[v2-sregTM] VLiF6 (C2/m), +1.2% [001] uniaxial strain: calculated smallest direct gap = 3.217 eV
[HSE06] sulfur trioxide (P6322): calculated smallest direct gap = 0.904 eV
[LDA] sulfur dioxide (Aea2): calculated smallest direct gap = 2.995 eV
[HSE06] AlIn3Cd2O8 (R-3m): calculated smallest direct gap = 2.714 eV